With DFT-r2SCAN, we obtain for Cs2CdZn2O4 (cesium cadmium zinc oxide) in C2/m an energy above hull of 19 meV/atom, a cohesive energy of 3.28 eV/atom and a density of 6.06 g/cm³. Calculations on RaAsF in Cmcm with r²SCAN+rVV10 yield a wavelength (dip in reflectance) of 540 nm and a reflectance (dip in reflectance) of 10 %. Calculations on Ca4ZrTi3Ge4O20 in P-1 with DFT-r2SCAN yield a hole mass (at 18° from c) of 2.1 m_e, a hole mass (at 6° from the normal to the bc plane) of 3.7 m_e and a hole mass (at 17° from the normal to the ac plane) of 11 m_e. With DFT-r2SCAN, we obtain for Na3Sr2OsO6 (sodium strontium osmium oxide) in C2/m an electron mass (at 2° from a) of 4.6 m_e, an electron mass (along b) of 16 m_e and an electron mass (at 2° from the normal to the ab plane) of 27 m_e. With DFT-HSE06, we obtain for ZnH2Se2O8 in P2_1/c a theoretical band gap of 5.2 eV. With DFT-r2SCAN, we obtain for Y3Mg3PdCuGa in P-6 a bulk modulus of 67 GPa. With DFT-HSE06, we obtain for AgInHfS4 (silver indium hafnium sulfide) in Imma a theoretical least direct gap of 1.56 eV, a theoretical band gap with spin-orbit coupling of 1.55 eV and a theoretical least direct gap with spin-orbit coupling of 1.55 eV. Calculations on Sr5Cr2N6 (strontium chromium nitride) in C2/c with DFT-r2SCAN yield an electrons per atom (filled shells, Cr 3d) of 4.4, a band centre from the valence band top (filled shells, Cr 3d) of -3.55 eV, an electrons per atom (filled shells, N 2p) of 4.5 and a band centre from the valence band top (filled shells, N 2p) of -3.61 eV. With DFT-r2SCAN, we obtain for Pt9In2Bi in P4/mmm a states at Fermi level with spin-orbit coupling of 0.48 per eV per atom. Calculations on the Ga-Al compound GaAl2 in Fddd with DFT-r2SCAN yield an absorption of a small sphere in water (400 to 700 nm) of 2.1 μm²/μm³ and an absorption of a small sphere in water (700 to 1350 nm) of 0.74 μm²/μm³. With DFT-r2SCAN, we obtain for the Ba-La-Mg compound BaLa3Mg4 in Pmmm a permittivity at 633 nm (ε1) of -5.6 and a permittivity at 633 nm (ε2) of 15. With DFT-r2SCAN, we obtain for the Cu-Ag compound Cu3Ag in C2/m an energy of formation of 0.1 eV per atom. Calculations on MgRuRhSb (magnesium ruthenium rhodium antimonide) in F-43m with DFT-r2SCAN yield a bulk modulus of 176 GPa. Calculations on CaAgRuF6 (calcium silver ruthenium fluoride) in P4_2nm with r²SCAN shifted to the HSE06 gap yield a refractive index at 589 nm (across c) of 1.61 and a refractive index at 589 nm (along c) of 1.63. Calculations on LuBi2O4Br in P4/mmm with DFT-r2SCAN yield a gap slope with pressure of -34.8 meV/GPa, a theoretical gap slope with log volume of 2.39 eV, a theoretical least direct gap slope with log volume of 1.81 eV and a hydrostatic bulk modulus of 68.6 GPa. With r²SCAN+rVV10 shifted to the HSE06 gap, we obtain for C8H8ClCuN2 in P-1 a refractive index at 589 nm (at 21° from a) of 1.58, a refractive index at 589 nm (at 29° from b) of 1.88 and a refractive index at 589 nm (at 47° from c) of 1.99.